compound  space group  system  functional  remark  CBM depth below vacuum [eV]  experimental value
ordered W$_{0.5}$Mo$_{0.5}$S$_{1.5}$Se$_{0.5}$  Cm  2D form, 1 layer  DFT (LDA)  doubtful  3.86  -
epsilon-molybdic oxide  -  2D form, 2 layers  rev-vdW-DF2  -  6.99  MoO3 (Pnma): electron affinity = 6.4 eV
ordered GaTe$_{0.125}$Se$_{0.375}$S$_{0.5}$  -  2D form  WC  doubtful  3.76  -
(11$\bar{2}$0)-oriented Pb$_{3}$CdS$_{4}$ surface  R$\bar{3}$m  8.2 Å film  DFT-PBEsol  -  3.39  -